DFT results

TaPt2 (Cmcm, no. 63), sheared by +3% between the [001] and [100] axes / PBEsol / electronic density of states near the Fermi level (within about 0.2 eV) 0.439 states/eV per atom / energy difference ΔE with respect to the unstrained lattice 4.747 meV/atom / τ_shear 3.247 GPa
LiCu3TiTe4 (P-43m), +4.5% biaxial strain in the (111) plane / r²SCAN / energy difference ΔE with respect to the unstrained lattice 19.75 meV/atom / mean in-plane stress (negative in compression) 2.724 GPa